{"formula": "bare Cu(111)", "case": "C atom (bonded to 2 O and C) of intact adsorbed CF3COOH, coverage 1.14 per nm²", "xc": "r2SCAN+rVV10", "shortest C-O bond distance [angstrom]": 1.22, "longest C-O bond distance [angstrom]": 1.30, "C–C bond length [angstrom]": 1.54, "height relative to the topmost heavy atom of the surface before adsorption [angstrom]": 3.1}